arsenic(III) telluride (P2<sub>1</sub>/c, monoclinic) | r2SCAN+D4 | ⟨γ⟩_Wulff 0.25 J m⁻² | surface area fraction of the dominant form on the equilibrium crystal shape 48 % | degree of flatness of the equilibrium particle shape 1.67 | elongation of the equilibrium morphology 1.28 | sphericity of the equilibrium crystal shape 0.80 | 5 nm particle formation energy 0.091 eV per atom
antiperovskite Co<sub>3</sub>ZnN, (100) surface | r2SCAN | surface energy 1.82 J m⁻²
Al1 Co1 H2 Th1 (P6<sub>3</sub>/mmc, hexagonal) | r2SCAN | K<sub>0</sub> 115 GPa
Al3 Ni5 Si5 (R3m, rhombohedral) | r2SCAN | formation energy per atom -0.49 eV per atom
GdCu11AlNb3O16 (P1) | r2SCAN | formation energy per atom -1.59 eV per atom
B1 Fe4 Pd4 (I4/mmm, tetragonal) | r2SCAN | magnetic moment 1.43 μB per atom
Mo1 Pt3 (I4/mmm, tetragonal) | r2SCAN | largest local moment 0.43 Bohr magnetons | saturation magnetization 0.10 T | modulus of the electron spin polarization P(E<sub>F</sub>) 1 % | magnetic energy difference ΔE = E<sub>other</sub> − E<sub>FM</sub> (lowest-energy other order) 6 meV per magnetic atom
ordered Ge<sub>0.5</sub>Si<sub>0.5</sub> (R-3m, rhombohedral) | a fit to the RPA's screening (on r2SCAN's bands) | range-separation parameter of the model dielectric function 1.21 Å⁻¹
Cs2 Hf1 O12 Te1 W2 (C2/m, monoclinic), (12-1) surface | r2SCAN | surface energy 0.91 J m⁻²
Al2 Ge1 O5 (P-1, triclinic) | HSE06 | theoretical energy band gap 6.03 eV
Cl2 Cs2 I2 Mg1 (I4/mmm, tetragonal) | r2SCAN+rVV10 | decomposition energy (negative if stable) 20 meV atom⁻¹
As1 Ga2 Ge2 Te1 (P-3m1, trigonal) | HSE06 | theoretical minimum direct band gap 0.62 eV